Calculated properties

Q: What does HISS give for the (10-10) face of BaV2CoO8 (barium vanadium cobalt oxide) [No. 147] (d_slab = 13.4 Å)?
A: The conduction band minimum below the vacuum level is 6.0 eV.

Task: estimate the DFT-PBEsol result for Cd5SSe2Te2(0 1 0) surface [No. 8] (d_slab = 4.4 Å).
Answer: conduction band minimum below the vacuum level 3.6 eV

Task: estimate the LAK result for the (11-20) face of In4GaAs5 (indium gallium arsenide) [No. 160] (d_slab = 6.4 Å).
Answer: conduction band minimum below the vacuum level 4.4 eV

Task: estimate the DFT (LDA) result for the (11-20) face of ZnSe (zinc selenide) [No. 160] (d_slab = 8.0 Å).
Answer: conduction band minimum below the vacuum level 3.9 eV
Experiment gives ZnSe (cubic, F-43m) an electron affinity of 4.09 eV.

Q: What does WC give for the (10-11) face of Y2Se3 (yttrium selenide) [No. 167] (d_slab = 11.7 Å)?
A: The conduction band minimum below the vacuum level is 3.7 eV.

Q: What does r2SCAN+D4 give for intermetallic Na3Bi(10-10) surface [No. 165] (d_slab = 13.5 Å)?
A: The conduction band minimum below the vacuum level is 3.3 eV.

Task: estimate the HSEsol result for the (010) surface of Mo2RuTe4 [P-1] (13.9 Å film).
Answer: conduction band minimum below the vacuum level 4.3 eV

Task: estimate the r2SCAN+rVV10 result for NiAs-type BaO(11-20) surface [No. 194] (d_slab = 3.7 Å).
Answer: conduction band minimum below the vacuum level 0.7 eV
As measured, BaO (Fm-3m) has an electron affinity of 1 eV.